First-principles data

formula & system & functional & remark & result \\
\hline
Sn_3 cluster on monolayer MoS₂ & lowest-energy structure lying parallel to the surface & r²SCAN+rVV10 & - & shortest Sn-Sn distance within the cluster 3.02 Å; shortest distance to a surface S atom 2.58 Å; net Bader charge on the cluster 0.63 e; net Hirshfeld spin moment on the cluster 0.0 μB; adhesion energy against the free cluster frozen in this shape (positive if bound) 1.52 eV \\
3C-SiC & Cᵢ center, 3C polytype, charge 0, spin 1, about D2d symmetry, nucleus: Si with 4 C at 1.88 to 1.90 Å, 3.46 Å from the atom with the most spin, mean of 8 alike & PBEsol on HSE06 geometries & not a gapped ground state in this method; the isotropic part lacks core polarization & isotropic ²⁹Si hyperfine coupling a -1.56 MHz; axial ²⁹Si hyperfine coupling b (A∥ = a + 2b) -0.23 MHz \\
amorphous In-Ga-Zn oxide (In:Ga:Zn = 10:1:1) & O atom (bonded to 4 In; 3.05 Å from the defect) at interstitial H (charge -1; as a hydroxyl; nearest metals In at 2.4 Å, In at 2.5 Å, In at 2.6 Å, In at 2.9 Å and In at 3.1 Å) & DFT-r2SCAN & such values missed their lab check; a learned potential made the glass; it may ionize in a larger cell; metals trap two of the electrons, and in HSE06 such forms are almost never as stable as charge +1; the sign means little, as η is near 1 & quadrupole coupling C_Q of ¹⁷O 1.23 MHz; field-gradient asymmetry η 0.90 \\
gaseous WCp2 & name: bis(cyclopentadienyl)tungsten & binary-encounter-Bethe (BEB) theory on Hartree-Fock orbitals with an ωB97M-V threshold & not checked against measurements; Hartree-Fock's electronic state may differ from DFT's & total electron-impact ionization cross section at 50 eV 27.0 Å²; total electron-impact ionization cross section at 70 eV 28.1 Å²; total electron-impact ionization cross section at 100 eV 27.1 Å²; total electron-impact ionization cross section at 200 eV 21.2 Å²; total electron-impact ionization cross section at 500 eV 12.4 Å²; total electron-impact ionization cross section at 1000 eV 7.47 Å² \\
dissociative attachment of an electron to an isolated GaBr₃(thf) molecule to give GaBr₂(thf) and an atomic bromine anion & thf: tetrahydrofuran & r²SCAN-D4//ωB97X-D3(BJ) & not checked against measurements & thermochemical threshold energy at 0 K 0.48 eV \\
CH₃CHCH₃(ads) → CH₃CHCH₂(ads) + H(ads) on Si-terminated C54-phase TiSi₂(111) & - & rev-vdW-DF2 & - & C-H distance in the transition state (breaking bond) 1.86 Å; magnitude of the transition state's imaginary frequency (rigid slab) 338 cm-1; net Bader charge on the adsorbate in the transition state -1.27 e; zero-point correction to the forward barrier -0.15 eV \\
underdense amorphous InGaZnO₄ of density 5.53 g/cm³ & Ga atom (bonded to 4 O; 3.55 Å from the defect) at an O vacancy (charge 0; the missing O was bonded to 2 In and 2 Zn; nearest metals In at 1.6 Å, In at 1.9 Å, Zn at 2.4 Å, Zn at 3.1 Å and Ga at 3.6 Å) & HSE06 on r²SCAN geometries & such values missed their lab check; a learned potential made the glass & quadrupole coupling C_Q of ⁷¹Ga -18.7 MHz \\
BPSG with an atomic ratio B:P:Si = 3:2:14 (modeled as Si₂₈B₆P₄O₇₅) & reaction Si-O + H2 → Si-H + H-O of one molecule with one Si-O bond, for one representative 1.62 Å Si–O bond, attacked Si coordinated by 4 O, leaving O by 2 Si, Si–O–Si angle 136° & r²SCAN+rVV10 & the glass is a bond-switching model & zero-point correction to the energy of the molecule beside the bond before it reacts (relative to the free gas and the empty glass) 0.11 eV; zero-point correction to the transition-state energy (relative to the free gas and the empty glass) 0.13 eV; zero-point correction to the reaction energy (from the free gas and the empty glass) 0.26 eV \\
gas-phase dissociative ionization e⁻ + Hmmp → (CH3)2COH⁺ + CH2OMe + 2 e⁻ & parent molecule: 1-methoxy-2-methyl-2-propanol & B2GP-PLYP-D3(BJ)//ωB97X-D3(BJ) & this method's mean absolute error is over its lab check's limit & thermochemical threshold energy at 0 K 9.55 eV \\
bare Cu(111) slab & reaction HfCpCl3 → HfCl3* + C5H5* (HfCpCl3 = trichloro(cyclopentadienyl)hafnium) at a full inhibitor layer of acetylacetone (enol) (bound by Hacac → C5H7O2* + ½ H2; 2.7 per nm²), surface cell area 1.48 nm², p = 10 Pa & transition-state theory on rev-vdW-DF2//r²SCAN+rVV10 & not checked against measurements; from a constrained structure, not a true saddle; includes a rearrangement of the surface; the inhibitors move aside, over an unknown barrier; the product can fall back, so it assumes a further step that takes 1 s; with estimated vibrations & log10 of the net rate per site in s⁻¹, ignoring competing reactions (150 °C) -6.7; log10 of the net rate per site in s⁻¹, ignoring competing reactions (250 °C) -5.7; log10 of the net rate per site in s⁻¹, ignoring competing reactions (350 °C) -5.5 \\
gas-phase dissociative electron attachment e⁻ + SH(OiPr) → S(OiPr)⁻ + H & - & PBE0-D3(BJ)//ωB97X-D3(BJ) & not checked against measurements & thermochemical threshold energy at 0 K 1.58 eV \\
defect complex V_O + 2 H near the heterointerface of an amorphous HfO₂ film on amorphous InGaZn₄O₇ & depth in a-InGaZn₄O₇ = 0.9 Å, relative to interface 2 & DFT-HSE06 & one site in one model; a metastable level; the glass itself may hold the carrier; a nearby site is lower; a lower state of another sort isn't counted; this method missed its lab check & transition level above valence band of amorphous InGaZn4O7 (+1/0) 2.36 eV \\
zinc blende AlP & Ga_Al center, electrically neutral, 1x10^20 defects/cc & HSE06 (partly with r²SCAN force constants) + T-matrix and Boltzmann transport & the same calculation in r2SCAN missed its lab check & lattice thermal conductivity at 200 K 91.1 W/(m K); lattice thermal conductivity at 400 K 48.0 W/(m K); lattice thermal conductivity at 600 K 32.9 W/(m K) \\
amorphous Ga-Zn mixed oxide with a molar Ga-to-Zn ratio of 5:1 & O atom (bonded to 2 Ga and 1 Zn; to 3 Ga and 1 Zn without the defect; 2.58 Å from the defect) at an O vacancy holding one H (charge +1; as H on metal; the missing O was bonded to 2 Ga and 2 Zn; nearest metals Ga at 1.9 Å, Zn at 2.0 Å, Zn at 2.3 Å, Ga at 2.4 Å and Ga at 3.2 Å) & LAK on r²SCAN geometries & such values missed their lab check; a learned potential made the glass & quadrupole coupling C_Q of ¹⁷O 4.63 MHz \\
a-Al₂O₃ (7.2 OH/nm²) & reaction OH* + BuNH2 → C4H10N* + H2O (BuNH2 = butylamine), surface cell area 1.11 nm², p = 10 Pa & transition-state theory on r²SCAN+rVV10 & this method missed its lab check on sticking probabilities; one patch of a glass that a learned potential made; the slab has a lower form & Arrhenius activation energy of the reaction from the adsorbed state (250 °C) 1.55 eV; log10 of the prefactor of the reaction from the adsorbed state in s⁻¹ (250 °C) 12.9; log10 of the rate constant of the reaction from the adsorbed state in s⁻¹ (250 °C) -2.1; log10 of the reverse rate constant in s⁻¹ (250 °C) 10.1; log10 of the reaction probability per collision (250 °C) -6.2 \\
gaseous Zr(NH2)2⁻ & anion of: diamidozirconium & ωB97M-V//ωB97X-D3(BJ) & - & ground-state spin multiplicity 2 \\